r2SCAN run on Mg₃PtAl₃Si₂ (P6̄2m, #189) finished: reflectance (450 nm) = 53 %, reflectance (550 nm) = 58 %, reflectance (633 nm) = 60 %, reflectance (650 nm) = 59 %
r2SCAN run on Ca₂Zn₂In (Immm, #71) finished: reflectance (450 nm) = 56 %, reflectance (550 nm) = 67 %, reflectance (633 nm) = 71 %, reflectance (650 nm) = 71 %
r2SCAN run on CuAlSi (F-43m) finished: reflectance (450 nm) = 65 %, reflectance (550 nm) = 47 %, reflectance (633 nm) = 48 %, reflectance (650 nm) = 47 %
r2SCAN run on Ca₂Pt₄GaSn₃ (P4̄m2, #115) finished: reflectance (450 nm) = 46 %, reflectance (550 nm) = 63 %, reflectance (633 nm) = 64 %, reflectance (650 nm) = 66 %
r2SCAN run on Pd₈InAl₂ (C2/m, #12) finished: reflectance (450 nm) = 54 %, reflectance (550 nm) = 58 %, reflectance (633 nm) = 61 %, reflectance (650 nm) = 62 %
r2SCAN run on BaYPd₂In₄ (Amm2, #38) finished: reflectance (450 nm) = 57 %, reflectance (550 nm) = 57 %, reflectance (633 nm) = 54 %, reflectance (650 nm) = 53 %
r2SCAN run on Sc₄AuC₂Bi (P6̄m2, #187) finished: reflectance (450 nm) = 50 %, reflectance (550 nm) = 48 %, reflectance (633 nm) = 43 %, reflectance (650 nm) = 41 %
r2SCAN run on Ni₇GaSb₂ (I4/mmm, #139) finished: reflectance (450 nm) = 50 %, reflectance (550 nm) = 63 %, reflectance (633 nm) = 67 %, reflectance (650 nm) = 68 %